Pt₃Ru₇ [Amm2, No. 38], -1.2% [001] uniaxial strain / PET-MAD-S 1.6 (machine-learned potential) / energy difference ΔE with respect to the unstrained lattice: 2.393 meV atom⁻¹ / uniaxial tensile stress (negative in compression): -4.444 GPa
eta′-Sn₅Cu₆, under biaxial strain of -1% in the (001) plane / DFT (PBEsol) / D(E) averaged from about 0.4 eV below to about 0.4 eV above E_F: 0.326 states/eV per atom / energy difference ΔE with respect to the unstrained lattice: 2.126 meV atom⁻¹ / ⟨σ_∥⟩ (tension positive): -1.778 GPa
Pb2LaVO6 [Pmm2] / MACE-MPA-0 (machine-learned potential) / lowest optical-branch frequency at the BZ center (negative for an imaginary mode): -253.4 1/cm
ZrSi₇C₈ [Pm, No. 6] / DFT (r2SCAN) / formation enthalpy: -0.2 eV atom⁻¹
cubic BaZrO3 [Pm-3m], at 12 GPa / PBE0@PBE / calculated electronic band gap: 5.8 eV; vs expt.: BaZrO3 (cubic perovskite, Pm-3m) at ambient pressure: band gap 5.3 eV
Y [P6₃/mmc, No. 194], external pressure of 6 GPa / AM05+SOC / D(E) averaged from about 0.2 eV below to about 0.2 eV above E_F: 1.783 states/eV per atom
wurtzite AlSb [P6₃mc, No. 186] / GW (G₀W₀@PBE) / calculated minimum direct energy gap: 1.663 eV; vs expt.: AlSb (F-43m): smallest direct gap 2.15 eV
RuZrCaSrO₆ [Pmmm, No. 47] / DFT (r2SCAN) (remark: doubtful: it includes the strain energy of another functional's geometry) / formation enthalpy: -2.8 eV atom⁻¹